| Compound | Symmetry | Case | Method | Result |
|---|---|---|---|---|
| CaZnAl | F-43m | - | MS1 | electronic DOS in a window of about ±0.2 eV centered on the Fermi energy 0.882 states/eV per atom; avg. Fermi velocity v_F 3.565 10⁵ m/s |
| VSe₂ | P6₃mc, No. 186 | - | rVV10+SOC | electronic DOS in a window of about ±0.2 eV centered on the Fermi energy 0.524 states/eV per atom; maximum atom-resolved spin moment 0.800 μB; highest atom-resolved orbital moment m_L in absolute value 0.013 μB |
| Ta3In | P4/mmm | +2.4% uniaxial strain along [001], other dimensions held | LDA | electronic DOS in a window of about ±0.2 eV centered on the Fermi energy 0.563 states/eV per atom; avg. Fermi velocity v_F 3.651 10⁵ m/s; strain energy E_s 6.442 meV/atom; uniaxial stress (tension positive) 4.784 GPa |
| Ta₂VCN₂ | Cm, No. 8 | fixed Ta₂NbCN₂ cell | revTPSS | electronic DOS in a window of about ±0.2 eV centered on the Fermi energy 0.606 states/eV per atom |
| epsilon-Ag₃Sn | - | - | r2SCAN | electronic DOS in a window of about ±0.2 eV centered on the Fermi energy 0.270 states/eV per atom |
| PbHg₂SeTe₂ | P3m1, No. 156 | - | LDA | electronic DOS in a window of about ±0.2 eV centered on the Fermi energy 0.344 states/eV per atom |
| Mg₂ZrZn₆ | P6/mmm, No. 191 | - | LDA | electronic DOS in a window of about ±0.2 eV centered on the Fermi energy 0.423 states/eV per atom |
| TaRuPt₄ | F4̄3m, No. 216 | - | AM05 | electronic DOS in a window of about ±0.2 eV centered on the Fermi energy 0.771 states/eV per atom; spin polarization around the Fermi energy 3.86 %; maximum atom-resolved spin moment 1.030 μB |
| Sr₂P | I4₁/amd, No. 141 | - | r2SCAN | electronic DOS in a window of about ±0.2 eV centered on the Fermi energy 0.779 states/eV per atom; orientationally averaged unscreened plasma frequency 1.512 eV; basal-plane Drude plasma energy ħω_p 1.480 eV; c-axis Drude plasma frequency 1.574 eV; mean ρ_0 × λ over crystal directions 49.36 10⁻¹⁶ Ω m²; resistivity–mean free path product in the basal plane 46.51 10⁻¹⁶ Ω m² |
| Y₂AgCu₃ | P4mm, No. 99 | - | PBEsol | electronic DOS in a window of about ±0.2 eV centered on the Fermi energy 0.421 states/eV per atom; isotropic shear modulus μ (Hill approximation) 27.56 GPa; E_Hill 75.17 GPa; C11 109.4 GPa; C12 74.53 GPa; C13 83.12 GPa |
| Sn₂In₂STe₄ | P3̄m1, No. 164 | - | rVV10 | electronic DOS in a window of about ±0.2 eV centered on the Fermi energy 0.219 states/eV per atom; C11 57.06 GPa; C12 35.37 GPa; C13 24.60 GPa; C33 41.41 GPa; C44 1.70 GPa |
| Mo₂SiP | Pmn2₁, No. 31 | - | PBEsol | electronic DOS in a window of about ±0.2 eV centered on the Fermi energy 0.577 states/eV per atom; isotropic shear modulus μ (Hill approximation) 125.2 GPa; E_Hill 316.2 GPa; Voigt-Reuss-Hill Poisson ratio ν_VRH 0.263; polycrystalline longitudinal elastic wave velocity v_l 7.327 km s⁻¹; transverse acoustic velocity v_T in polycrystalline form 4.158 km s⁻¹ |
| Ta6AlSi | Pm-3 | - | BEEF-vdW | electronic DOS in a window of about ±0.2 eV centered on the Fermi energy 1.274 states/eV per atom |
| WRu | Pmma | - | vdW-DF2 | electronic DOS in a window of about ±0.2 eV centered on the Fermi energy 1.187 states/eV per atom; avg. Fermi velocity v_F 3.502 10⁵ m/s |
| BaLa₂Cd | P4mm, No. 99 | - | PBEsol | electronic DOS in a window of about ±0.2 eV centered on the Fermi energy 1.234 states/eV per atom; isotropic shear modulus μ (Hill approximation) 14.43 GPa; E_Hill 36.06 GPa; C11 41.57 GPa; C12 9.49 GPa; C13 19.77 GPa |
| Y₂ZrInN | P4/mmm, No. 123 | - | r2SCAN+SOC | electronic DOS in a window of about ±0.2 eV centered on the Fermi energy 0.589 states/eV per atom |